Computed values

With r2SCAN, we obtain for cubic NiPdSb (F4̄3m, no. 216) (lattice fixed to that of AuNiSb) a mean density of states in a window of roughly ±0.2 eV centred on EF of 0.681 states/eV per atom, an avg. Fermi velocity vF of 6.411 10⁵ m/s, a maximum spin magnetic moment on a single atom of 0.000 μB, a direction-averaged ωp of 6.531 eV and a directionally averaged resistivity–mean free path product of 7.751 10⁻¹⁶ Ω m².
Calculations on trigonal Pd₃Mg₂Sb (P3̄m1, no. 164) with OFR2 yield a mean density of states in a window of roughly ±0.2 eV centred on EF of 0.346 states/eV per atom.
With r2SCAN, we obtain for trigonal Al₂Co₂Si (P3̄m1, no. 164) (+1% strain applied along the [0001] axis) a mean density of states in a window of roughly ±0.2 eV centred on EF of 0.589 states/eV per atom, a strain energy Es of 1.064 meV atom⁻¹ and a uniaxial stress σ (positive in tension) of 2.741 GPa.
With PBEsol, we obtain for cubic ZnNiCoZr (F4̄3m, no. 216) (+0.5% strain applied along the [111] axis) a mean density of states in a window of roughly ±0.2 eV centred on EF of 0.830 states/eV per atom, an avg. Fermi velocity vF of 3.136 10⁵ m/s, a strain energy Es of 0.188 meV atom⁻¹ and a uniaxial stress σ (positive in tension) of 0.939 GPa.
With AM05, we obtain for CuSi (Immm) a mean density of states in a window of roughly ±0.2 eV centred on EF of 0.258 states/eV per atom and an avg. Fermi velocity vF of 8.475 10⁵ m/s.
With LDA, we obtain for tetragonal InNbHf₂ (P4/mmm, no. 123) a mean density of states in a window of roughly ±0.2 eV centred on EF of 0.923 states/eV per atom.
Calculations on tetragonal ZrTi₄N₄ (I4/m, no. 87) with HSEsol yield a mean density of states in a window of roughly ±0.2 eV centred on EF of 0.368 states/eV per atom.
With HSE06, we obtain for tetragonal AlPdCaSi₂ (I4̄m2, no. 119) ((100) in-plane biaxial strain of +3.6%) a mean density of states in a window of roughly ±0.2 eV centred on EF of 0.175 states/eV per atom, a strain energy Es of 28.83 meV atom⁻¹ and a direction-averaged in-plane stress σip (positive for tension) of 6.761 GPa.